Computed values

[PBEsol+D3] BaAgBiSeS2 [Pm] (remark: doubtful: it includes the strain energy of another functional's geometry): ΔH_mix relative to BaAgBiSe3 (P21/m) and BaAgBiS3 (P21/m) = 11.98 meV per atom
[SCAN+rVV10] Ba2Ag2Bi2SeS5 [Pm] (remark: doubtful: it includes the strain energy of another functional's geometry): ΔH_mix relative to BaAgBiSe3 (P21/m) and BaAgBiS3 (P21/m) = 3.057 meV per atom